Simulation summary

DFT-r2SCAN predicts that intermetallic Co₂Rh in Cm has a formation energy per atom of 0.03 eV atom⁻¹.